Compound, Space group, Case, experimental value, Method, Remark, Surface energy per unit area [J/m2]
ZnGaTiN3, P2_1, (001) facet, -, r2SCAN, -, 1.7
LiDy2VO6, Pm, (11-1) facet, -, r2SCAN, -, 0.7
K4AuO, Cmcm, (010) facet, -, r2SCAN+rVV10, -, 0.2
ScAl4Ti5N10, P3m1, (01-12) surface, -, r2SCAN, -, 2.2
BiIn2Te4, I4/m, (100) facet, -, r2SCAN+rVV10, -, 0.3
GeTe, Cmc2_1, (100) facet, -, r2SCAN+D4, -, 0.3
Ba3Sb2, Fddd, (010) surface, -, r2SCAN, -, 0.3
Cd2TiSnO6, P2_1/c, (012) facet, -, r2SCAN, -, 1.3
Ni2ZrAl, Fm-3m, "(221) facet, NM calculation", -, r2SCAN, -, 2.1
MnCoSi4, Cmce, "(110) facet, NM calculation", -, r2SCAN, -, 1.8
ordered Nb3Sn0.25Ge0.75, R-3c, (40-41) facet, -, r2SCAN, -, 2.1
KVCl6, I-4, (101) facet, -, r2SCAN+rVV10, may be polar, 0.2
CsNa7Br2, P4/mmm, (105) surface, -, r2SCAN+rVV10, -, 0.2
SiO2, C2, (11-1) facet, "SiO2 (amorphous, fused silica): mean surface energy = 0.3 J/m² (approximate, solid-vapour)", r2SCAN, may be polar, 1.8
SrLaAlGeO6, F-43m, (211) facet, -, r2SCAN, -, 1.4
CaSn5, P-3m1, (0001) surface, -, r2SCAN, -, 0.4